Computed values

Q: What does r2SCAN on HSE06 geometries give for the Cl_O-Li_Ga associate in β-Ga2O3 (charge 0, spin 1/2, on the Ga site with 4 O at a mean 1.84 Å and the O site with 3 Ga at a mean 1.91 Å, about C1 symmetry, nucleus: Li with 3 O at 1.78 to 1.88 Å and 1 Cl at 2.27 Å, part of the defect, 1.88 Å from the atom with the most spin) (remark: the sign means little, as η is near 1)?
A: The quadrupole coupling constant χ(⁷Li) is -0.32 MHz.

Task: estimate the r2SCAN ΔSCF result for a Ga atom (neighbours O at 1.80, 1.82, 1.85 and 1.98 Å; nearest metal Ga at 2.72 Å; 2.71 Å from the defect) at an O vacancy (charge +2; the missing O was bonded to 2 Ga and 1 Zn; nearest metals Ga at 2.7 Å, Ga at 3.2 Å, Ga at 3.3 Å, Zn at 3.4 Å and Ga at 3.5 Å) in a-Ga-Zn-O (cation ratio Ga:Zn = 1:1) (remark: not checked against measurements; a learned potential made the glass; includes a lasting rearrangement of the glass; without the cell's charged background, about 0.2 eV higher per unit of positive charge).
Answer: core-electron binding energy shift ΔCEBE of Ga 2p from the Ga mean in the defect-free film 0.56 eV

Task: estimate the G0W0@ωB97X-D3(BJ)//ωB97X-D3(BJ) result for gaseous GaMeI2 (name: diiodo(methyl)gallium) (remark: not checked against measurements).
Answer: binding energy of the occupied level numbered 2 from the HOMO, degenerate sets counted once 9.8 eV, binding energy of the occupied level numbered 3 from the HOMO, degenerate sets counted once 9.8 eV, binding energy of the occupied level numbered 4 from the HOMO, degenerate sets counted once 10.4 eV, binding energy of the occupied level numbered 5 from the HOMO, degenerate sets counted once 11.1 eV, binding energy of the occupied level numbered 6 from the HOMO, degenerate sets counted once 11.4 eV and binding energy of the occupied level numbered 7 from the HOMO, degenerate sets counted once 14.5 eV

Q: What does harmonic transition-state theory on RPBE//rev-vdW-DF2 give for the surface reaction RhCl(PF3)2(ads) + Al(ads) → Rh(PF3)2(ads) + AlCl(ads) on Rh(211) (remark: a bond is so stretched that an adsorbate may be little more than its pieces; the barrier may be far too high, as the path may not begin at the reactant's lowest pose; the path may not begin at the reactant's pose; further bonds break past the saddle)?
A: The log10(k_f/s⁻¹) at 200 °C, per site at unit coverages is 4.7, the log10(k_f/s⁻¹) at 300 °C, per site at unit coverages is 6.0 and the log10(k_f/s⁻¹) at 400 °C, per site at unit coverages is 7.0.

Q: What does rev-vdW-DF2//r2SCAN+rVV10 give for the reaction C2H5* + H* → C2H6(g) (recombinative desorption) at two neighbouring top atoms (In-C2H5 and In-H) on H-passivated InN(0001), except at the reaction site (3/4 ML H, 1.30 nm² supercell) (remark: r2SCAN+rVV10 missed its lab check on barriers)?
A: The energy barrier is 1.58 eV.

Task: estimate the DFT (r2SCAN) result for As on Ga's site next to B on Ga's site in zinc-blende GaAs (F-43m) (charge +1, Cs symmetry, local vibrational mode: the 2nd highest of 3).
Answer: ¹¹B→¹⁰B isotope shift of the harmonic frequency for the defect's B atom 22.6 1/cm

Q: What does ωB97X-D3(BJ) give for the ligand-exchange pathway from W(CH3)F5 + Al(CH3)3 to W(CH3)2F4 + Al(CH3)2F in the gas phase?
A: The new W–C bond length in the first product is 2.11 Å, the Mayer bond order of the new W-C bond in the first product is 1.07, the Hirshfeld charge q(W) in the first product is 0.84 e, the Al-F distance (new bond, second product) is 1.67 Å, the Al–F Mayer bond order in the second product (new bond) is 1.06 and the Hirshfeld charge on Al in the second product is 0.65 e.

Task: estimate the r2SCAN on r2SCAN+rVV10 geometries result for a C atom (bonded to O and Mo, and to 2 Si and Ti of the surface; one of 2 alike) of intact adsorbed Mo(CO)6 on bare TiSi2 (001) substrate (C54 phase) (areal coverage of 0.64 per square nanometer) (remark: the thin slab distorts; the surface is metastable, as it has a lower form; at best metastable, as a reacted form is lower).
Answer: net Bader charge of the carbon atom in the ground state -1.06 e, Bader charge on C in the core-hole state, including the charge of the hole -1.25 e and ΔN_Bader of the adsorbate (core-hole state minus ground state, overestimates charge transfer) 0.85

Task: estimate the r2SCAN+rVV10 result for a short-circuited V(110)/wurtzite Al0.75Sc0.25N(0001)/V(110) capacitor (8 cation planes thick, ordered alloy with zigzag chains of the rarer cation, bcc V strained to fit the film, single domain, at the interface that the polarization points away from) (remark: not checked against measurements; the electrode is strained by up to 5.3%; an interface reacted).
Answer: interfacial N–V contact density (N in the film, V in the electrode) 34.8 per nm², closest N(film)···V(electrode) contact 1.85 Å, average N–V contact length (N in the film, V in the electrode) 2.08 Å, interfacial Al–V contact density (Al in the film, V in the electrode) 25.1 per nm², closest Al(film)···V(electrode) contact 2.48 Å and average Al–V contact length (Al in the film, V in the electrode) 2.82 Å

Task: estimate the transition-state theory on RPBE//r2SCAN+rVV10 result for the reaction CH3* + H* → CH4(g) (recombinative desorption) at two bonded surface atoms (Ga-CH3 and N-H) on otherwise clean GaN(10-10), with one Mg atom in the nearest like top site that isn't bonded to the site (1.32 nm² cell) (remark: r2SCAN+rVV10 missed its lab check on barriers).
Answer: log10 of the rate coefficient for crossing the barrier, in s⁻¹, at 700 °C 2.1, log10 of the rate coefficient for crossing the barrier, in s⁻¹, at 900 °C 4.0 and log10 of the rate coefficient for crossing the barrier, in s⁻¹, at 1100 °C 5.4

Q: What does DD-r2SCAN give for Mg on Al's site in alpha-Al2O3 (R-3c) (net spin 2 μB at charge +1 and 1 μB at charge 0) (remark: from an extrapolated curve; such values missed their lab check)?
A: The relaxation energy in charge state +1, from the equilibrium geometry of charge state 0 is 1.60 eV and the electron–phonon coupling strength (Huang–Rhys factor) in charge state +1, from the geometry of charge state 0 is 26.

Task: estimate the r2SCAN with HSE06 band edges result for Rh on Ti's site in rhombohedral BaTiO3 (R3m) (remark: a charge may not be stable; such peaks were too low in GaN).
Answer: luminescence band maximum for radiative capture of an electron by the defect with charge 0 1.64 eV